DFT results

formula & space group & system & functional & elastic strain energy [meV atom⁻¹] & average in-plane stress (tensile positive) [GPa] \\
\hline
GeSi2 & Imm2 & +0.8% biaxial strain in the (001) plane & DFT (r2SCAN) & 1.349 & 1.369 \\
Fe2CuNi5 & Pmmm & -0.5% biaxial strain in the (001) plane & EAM (force field) & 0.273 & -0.791 \\